DFT results

Task: estimate the r²SCAN result for AuCu3-type YSn3 (Pm-3m).
Answer: volume per atom 25.9 Å^3/atom

Q: What does r²SCAN give for LaWO4 (C2/c) (+1% biaxial strain in the (010) plane)?
A: The volume per atom is 13.8 Å^3/atom.

Task: estimate the r²SCAN result for BaPbTaNbO6 (F-43m).
Answer: volume per atom 13.6 Å^3/atom

Task: estimate the PET-OMat-S (machine-learned potential) result for Cu4ZnAl (P-1).
Answer: volume per atom 12.6 Å^3/atom

Task: estimate the MEAM (force field) result for Mn3Fe3Co2Ni2 (P4mm).
Answer: volume per atom 11.6 Å^3/atom

Q: What does r²SCAN give for HfTi7O16 (P1) (+2% uniaxial strain along [001])?
A: The volume per atom is 11.1 Å^3/atom.

Q: What does PBEsol give for Ga6AlAsSb6 (R3m) (+2% biaxial strain in the (0001) plane)?
A: The volume per atom is 28.7 Å^3/atom.

Q: What does PET-OMAD-S (machine-learned potential) give for HgGeSe (Pmn21)?
A: The volume per atom is 24.6 Å^3/atom.